[r2SCAN-D4//ωB97X-D3(BJ)] gas-phase ion-pair formation e⁻ + SeH(NHtBu) → SeH⁻ + NHtBu⁺ (rearranged) + e⁻ (remark: not checked against measurements): 0 K thermochemical threshold energy = 4.98 eV
[PBEsol on HSE06 geometries] wurtzite GaN [P63mc], complex of zinc substituting for gallium and cadmium substituting for gallium, charge 0, spin 1, about C1 symmetry, nucleus: Ga with 4 N at 1.93 to 1.95 Å, 1.93 Å from the atom with the most spin, mean of 2 alike (remark: the sign means little, as η is near 1): nuclear quadrupole coupling constant (NQCC) of gallium-69 = -6.08 MHz
[PBE0-D3(BJ)//ωB97X-D3(BJ)] precursor complex for the gas-phase CuI + SiCl2 → Cu(SiCl2I) insertion, singlet (remark: not checked against measurements): 298 K enthalpy referenced to the isolated reactants = -143.7 kJ/mol
[r²SCAN] diffusion of the interstitial O along the coincidence interface of tetragonal MoSi2(110) with β-Si3N4(0001), matched at 3:1 surface cells, rotated by 29.9°, Si3N4 strained by 3.1% and 2.8% (remark: this method missed its lab check; an idealized interface; some host atoms leave their sites in the lowest form): point-defect segregation energy from bulk MoSi2 (negative if exothermic) = -4.05 eV
[ωB97M-V//r2SCAN+rVV10] β-Si3N4(0001) facet functionalized with F at 6.0/nm² and NH at 6.0/nm², ligand transfer F* + AlCl(CH3)2 → CH3* + AlFCl(CH3), which hands CH3 to a top Si atom (originally bonded to 3 N and 1 F), 1.50 nm² cell (remark: r2SCAN+rVV10 missed its lab check on barriers; a higher saddle may lie on the way): intrinsic barrier from the adsorbed state = 1.80 eV, transition-state energy vs. reactants at infinite separation = 0.89 eV, activation energy of the reverse reaction, measured from the adsorbed products = 1.67 eV, maximum energy climb along the path through desorption, from any state to a later one = 1.80 eV
[HSE06] amorphous InGaZnO4, interstitial H (charge 0; as H on metal; nearest metals Zn at 1.9 Å, In at 2.7 Å, Ga at 2.9 Å, Ga at 3.2 Å and In at 3.2 Å) (remark: not checked against measurements; a learned potential made the glass; the structure isn't a minimum in HSE06): E(q) − ½[E(q−1) + E(q+1)], positive when this form is never stable, hydride only at -1 = 2.19 eV
[r²SCAN] Zn2SnO4 (P4122), with 6.25% of Zn replaced by Ti (1.5 × 10^21 cm^-3), periodic array of neutral dopants, site beside 6 O, at the undoped r2SCAN lattice, site symmetry 2, no spin-orbit coupling (remark: not checked against measurements; one dopant per cell can't show mixed charge states): number of free electrons per dopant atom = 1
[r²SCAN] interstitial Rh atom in a-SiO2 with an OH:Si ratio of 1:6, charge 0, mean over cells (remark: the glass is a bond-switching model): Bader atomic charge of Rh at the TS of the hop = 0.55 e, M_tot at the migration TS = 1 μ_B, distance from Rh to its nearest atom at the transition state of migration = 1.53 angstrom, network deformation energy of the glass in the activated state of the diffusion hop = 4.93 eV
[RPBE//rev-vdW-DF2] the reaction SiH2I2* → SiH2I* + I* on Si-terminated IrSi(011) (axes b < a < c) precovered with 19.1 Ir per nm², 1.57 nm² cell (remark: the surface itself rearranges; the saddle is mainly another motion than the bond's breaking; the clean surface's value is doubtful): ΔETS relative to the clean surface (gas-phase reference for both) = -0.49 eV
[DD-RSH-CAM] ferroelectric LiNbO3 [R3c], platinum substituting for lithium (remark: this charge state isn't settled): Pt–O nearest-neighbour bond length for charge +1 = 2.02 angstrom, Pt displacement from the ideal lattice site, charge state +1 = 0.24 angstrom, Pt–O nearest-neighbour bond length for charge -1 = 1.98 angstrom, Pt displacement from the ideal lattice site, charge state -1 = 0.88 angstrom, Pt–O nearest-neighbour bond length for charge -2 = 1.98 angstrom, Pt displacement from the ideal lattice site, charge state -2 = 0.88 angstrom
[HSE06] interstitial oxygen near the interfaces of SiO2 on the polar basal faces of 4H-SiC, 2.2 Å into the 4H-SiC from interface 2, the C face, (000-1), of 4H-SiC against SiO2, bonded to 3 Si at charge +2, bonded to 1 C + 2 Si at charge -2 (remark: one site in one model; includes a wider rearrangement of the stack; involves a charge that breaks a bond of the interface's own; the defect moves or rebonds away from this site; its depth differs with its charge; this method missed its lab check): +1/0 CTL referenced to the VBM of amorphous SiO2 = 4.05 eV, thermodynamic transition level (+1/0), energy below the conduction band minimum of amorphous SiO2 = 3.42 eV
[r2SCAN with half a core hole] a-Ga-Zn-O (cation ratio Ga:Zn = 1:5), O atom (neighbours Zn at 1.90 Å (which has 3 O), Zn at 1.93 Å (3 O), Zn at 1.95 Å (5 O), Zn at 2.04 Å (5 O)), defect-free, quenched sample 2, 1 eV broadening, energy scale calibrated to ZnO's measured peak (remark: not checked against measurements; a learned potential made the glass): O K-edge XANES peak height (absolute cross section, peak 1 of 3) = 0.79 Mb, O K-edge absorption cross section at the 2nd of 3 peaks = 1.15 Mb, O K-edge absorption cross section at the 3rd of 3 peaks = 0.66 Mb
[r2SCAN+rVV10] shorted capacitor of tetragonal (P42/nmc) Hf0.5Zr0.5O2 (100) between RuAl(110) electrodes, 8 cation planes thick, ordered alloy, clamped to the polar phase's lattice, pseudocubic indices, fourfold axis in the plane along the polar phase's long axis, CsCl-type RuAl strained to fit the film, abrupt single-domain model (remark: the same calculation in HSE06 missed its lab check): mean electron SBH of the two contacts = 1.30 eV, hole barrier height averaged over both interfaces = 3.55 eV
[LAK on r2SCAN geometries] a-In-Ga-O (cation ratio In:Ga = 1:2), O atom (bonded to 3 Ga at 1.84 to 1.90 Å), defect-free, quenched sample 7 (remark: such values missed their lab check; a learned potential made the glass): C_Q(¹⁷O) = 5.76 MHz
[r2SCAN+rVV10] single Ag adatom at a square-microfacet (A-type) step on the Ni(111) surface (remark: this method missed its lab check on barriers): Ed on the upper terrace (hop mechanism) = 0.057 eV, energy barrier for hops parallel to the step, at its lower edge = 0.214 eV, step-descent barrier by hopping, from the upper step edge = 0.455 eV, ES barrier for descent by hopping, E_saddle(step) − E_saddle(terrace) = 0.434 eV, step-descent barrier by exchange, from the upper step edge = 0.767 eV, excess energy of the exchange-descent transition state over the terrace-diffusion transition state = 0.746 eV
[transition-state theory with Eckart tunneling on CCSD(T)//ωB97X-D3(BJ)] vapor-phase ligand metathesis of BH2CH3 with SiH4 giving BH3 and SiH3CH3 (remark: not checked against measurements): log10 rate constant (cm3 molecule-1 s-1, 100 °C, high-P limit) = -25.3, log10 rate constant (cm3 molecule-1 s-1, 200 °C, high-P limit) = -22.9, log10 rate constant (cm3 molecule-1 s-1, 300 °C, high-P limit) = -21.3, log10 rate constant (cm3 molecule-1 s-1, 400 °C, high-P limit) = -20.1
[RPBE//rev-vdW-DF2] dissociation of adsorbed SiH2I2 into adsorbed SiH2I and I on Mo-covered, Si-terminated tetragonal MoSi2(112) (19.4 Mo nm⁻²), 1.24 nm² cell (remark: the surface itself rearranges; the layer rearranges into a lower form than its reference; an adsorbed state may be short-lived; the path may rise further; only an estimate, as no saddle converged; a reactant or product has no intact minimum; further bonds break past the saddle): reverse reaction barrier with respect to separately adsorbed products = 3.75 eV
[DD-r2SCAN] cubic SeZn, lead substituting for zinc, in its lowest form at each charge (remark: not checked against measurements): charge-state +2 relaxation volume, Fermi level pinned to the valence band edge = 24.6 Å^3, defect relaxation volume in charge state +2 at EF = E_CBM = 47.0 Å^3, sensitivity of the defect formation energy to biaxial tensile strain in the (001) plane, charge state +2, electron chemical potential at the VBM = -85 meV/%, strain coefficient of the formation energy for uniaxial stress along [110], tension positive, charge state q = +2, EF = VBM = -43 meV/%
[r2SCAN with half a core hole] amorphous In-Ga-Zn oxide (In:Ga:Zn = 10:1:1), O atom (neighbours In at 2.07 Å (which has 5 O), In at 2.12 Å (6 O), In at 2.14 Å (6 O)), defect-free, quenched sample 7, 1 eV broadening, energy scale calibrated to ZnO's measured peak (remark: such values missed their lab check; a learned potential made the glass): leading-edge position of the O K-edge XAS at σ_abs = 0.25 Mb = 531.05 eV, O K-edge XAS centroid (528–548 eV) = 538.40 eV, photon energy of the 1st of 4 absorption maxima at the oxygen K edge = 533.9 eV, E_peak (O K-edge XAS, 2nd of 4 peaks) = 535.7 eV, energy position of peak 3 of 4 in the O K-edge absorption spectrum = 538.5 eV, E_peak (O K-edge XAS, peak 4 of 4) = 546.4 eV
[r2SCAN+rVV10] Pca2_1 Hf0.5Zr0.5O2 (010) slab in vacuum (6 cation layers), polar axis c, Hf and Zr in alternate planes, 2×1 cell, bare, doped with 2 N for O and 1 O vacancy per 53 Å² cell, dopants in the outermost cation layer (remark: this method missed its lab check; the doped film is only metastable with the dopants in the middle; includes a rearrangement of a face with the dopants in the middle): dopant E_seg vs. mid-film position (favorable if negative) = -0.134 eV per N
[PBEsol ΔSCF on r2SCAN geometries] 4H-CSi, complex of scandium substituting for silicon and sulfur substituting for carbon, 4H polytype, charge +1, on the C site with 4 Si at 1.89 Å and the Si site with 4 C at 1.88 to 1.89 Å, atom: Sc with 4 C at 2.07 to 2.37 Å, 1 S at 2.46 Å and 3 Si at 2.68 Å, part of the defect (remark: such values missed their lab check, which had only other elements): Sc 2p core-level binding energy shift relative to substitutional Sc on the Si site in charge state -1 = 0.59 eV
[r²SCAN] tetragonal Al3Os2 [I4/mmm], free-standing (101) slab, 3.09 nm thick,, 51 atomic layers, both faces Al-terminated and cut 0.59 Å above the next Al layer, 300 K, current along [010], by projection on atomic spheres (remark: magnetic here, unlike the bulk, perhaps spuriously; functionals differ widely on its moments): G_layer/G_total (ballistic, layer 13 from the top, Os) = 4.1 %, G_layer/G_total (ballistic, layer 14 from the top, Os) = 4.3 %, G_layer/G_total (ballistic, layer 15 from the top, Al) = 0.4 %, G_layer/G_total (ballistic, layer 16 from the top, Al) = 0.2 %, G_layer/G_total (ballistic, layer 17 from the top, Al) = 0.4 %, G_layer/G_total (ballistic, layer 18 from the top, Os) = 4.4 %
[r²SCAN] amorphous In-Ga-Zn-O (In:Ga:Zn = 1:1:2), Ga atom (bonded to 4 O and 1 H; to 4 O without the defect; 1.76 Å from the defect) at interstitial H (charge -1; as H on metal; nearest metals Zn at 1.6 Å, Ga at 1.8 Å, Zn at 2.9 Å, Ga at 3.0 Å and Ga at 3.3 Å) (remark: not checked against measurements; a learned potential made the glass; usually not the lowest form at this charge; includes a lasting rearrangement of the glass; without the cell's charged background, about 0.2 eV higher per unit of positive charge; with the core hole its sign may differ): initial-state Ga 1s binding energy relative to the average for gallium in the defect-free film = -0.22 eV, initial-state Ga 1s core-level shift (CLS) from the same atom's binding energy in the pristine structure = -0.35 eV
[harmonic transition-state theory on RPBE//rev-vdW-DF2] the reaction Rh(hfac)(CO)2* → Rh(hfac)(CO)* + CO* on Rh(211) precovered with 5.6 CO per nm², 1.78 nm² cell, hfac: hexafluoroacetylacetonate (remark: may be too fast, as any rise to the separated fragments isn't counted; the reactant is unbound in this method, so this means little): log10(k1/s⁻¹), forward step, T = 200 °C = 6.6, log10(k1/s⁻¹), forward step, T = 300 °C = 7.7, log10(k1/s⁻¹), forward step, T = 400 °C = 8.5